Calculated properties

We ran r²SCAN+rVV10 on rescaled rev-vdW-DF2 geometries on outward diffusion of H at the Mo(110) surface (1.8 H atoms/nm², from its most stable site up to 2.15 Å deep to that on the surface) and found that its energy barrier for the entire pathway, neglecting zero-point vibrational energy is 0.02 eV.